First-principles data

monoclinic Zn₄HgSeTe₄ (Cm); PBEsol; lowest Γ-point phonon frequency excluding acoustic modes (imaginary reported as negative) 25.85 cm^-1
monoclinic Fe₂CoPt₃ intermetallic (P2/m); SevenNet-0 (machine-learned potential); lowest Γ-point phonon frequency excluding acoustic modes (imaginary reported as negative) 15.73 cm^-1
tetragonal scandium palladium arsenide ScPd₄As₂ (P4₂/mnm); PBEsol; lowest Γ-point phonon frequency excluding acoustic modes (imaginary reported as negative) 47.88 cm^-1
monoclinic copper iridium sulfide CuIrS₂ (C2/m); PBEsol; lowest Γ-point phonon frequency excluding acoustic modes (imaginary reported as negative) 71.85 cm^-1
monoclinic Sr₅Ga₂ intermetallic (C2/c); PBEsol; lowest Γ-point phonon frequency excluding acoustic modes (imaginary reported as negative) 39.69 cm^-1
monoclinic titanium tantalum nitride Ti₅TaN₆ (C2/m); SevenNet-l3i5 (machine-learned potential); lowest Γ-point phonon frequency excluding acoustic modes (imaginary reported as negative) 104.5 cm^-1
tetragonal Sc₄ZrCu₅ intermetallic (P4/mmm); MACE-MPA-0 (machine-learned potential); lowest Γ-point phonon frequency excluding acoustic modes (imaginary reported as negative) 54.28 cm^-1
orthorhombic NbW₄Mo₂ intermetallic (Fmm2); PET-OMAD-S (machine-learned potential); lowest Γ-point phonon frequency excluding acoustic modes (imaginary reported as negative) 49.14 cm^-1
Lu2O2Se (P63/mmc); MACE-MPA-0 (machine-learned potential); lowest Γ-point phonon frequency excluding acoustic modes (imaginary reported as negative) 51.52 cm^-1
tetragonal Pd₂AuGa₂ intermetallic (P4/mbm); PET-OMat-S (machine-learned potential); lowest Γ-point phonon frequency excluding acoustic modes (imaginary reported as negative) 10.41 cm^-1
tetragonal Rh₄PtAl₅ intermetallic (P4/mmm); PET-OMat-S (machine-learned potential); lowest Γ-point phonon frequency excluding acoustic modes (imaginary reported as negative) 55.69 cm^-1
tetragonal calcium tantalum germanide CaTaGe (P4/nmm); PBEsol; lowest Γ-point phonon frequency excluding acoustic modes (imaginary reported as negative) 122.5 cm^-1
tetragonal V₅Ru₂Fe intermetallic (I4/mmm); SevenNet-0 (machine-learned potential); lowest Γ-point phonon frequency excluding acoustic modes (imaginary reported as negative) 69.06 cm^-1
tetragonal Sc₃HfCu₂ intermetallic (P4mm); r²SCAN; lowest Γ-point phonon frequency excluding acoustic modes (imaginary reported as negative) 73.53 cm^-1
tetragonal NiAgCu₂ intermetallic (I4/mmm); PBEsol; lowest Γ-point phonon frequency excluding acoustic modes (imaginary reported as negative) 148.9 cm^-1
hexagonal tantalum molybdenum silicide TaMoSi (P6̄2m); PBEsol; lowest Γ-point phonon frequency excluding acoustic modes (imaginary reported as negative) 92.47 cm^-1
rhombohedral potassium bismuth selenide KBiSe₂ (R3m); PBEsol; lowest Γ-point phonon frequency excluding acoustic modes (imaginary reported as negative) 67.55 cm^-1
hexagonal TiCu₂ intermetallic (P6₃/mmc); PET-OMat-S (machine-learned potential); lowest Γ-point phonon frequency excluding acoustic modes (imaginary reported as negative) 79.66 cm^-1
tetragonal CaIr₂Sn₂ intermetallic (P4/nmm); PET-MAD-S 1.6 (machine-learned potential); lowest Γ-point phonon frequency excluding acoustic modes (imaginary reported as negative) 28.58 cm^-1
tetragonal strontium palladium gallium silicide SrPd₂GaSi (P4/nmm); PET-MAD-S 1.6 (machine-learned potential); lowest Γ-point phonon frequency excluding acoustic modes (imaginary reported as negative) 65.00 cm^-1
orthorhombic ordered ZrIn₀.₅Al₀.₅ (Pmmm); AM05; lowest Γ-point phonon frequency excluding acoustic modes (imaginary reported as negative) 102.1 cm^-1
hexagonal yttrium gold silicide YAuSi (P6̄m2); SevenNet-0 (machine-learned potential); lowest Γ-point phonon frequency excluding acoustic modes (imaginary reported as negative) 62.92 cm^-1
orthorhombic AgCu₂AuSn₂ intermetallic (Cmcm); PET-OMat-S (machine-learned potential); lowest Γ-point phonon frequency excluding acoustic modes (imaginary reported as negative) 19.56 cm^-1
cubic TiNb₃ intermetallic (Fm3̄m); MACE-MPA-0 (machine-learned potential); lowest Γ-point phonon frequency excluding acoustic modes (imaginary reported as negative) 105.7 cm^-1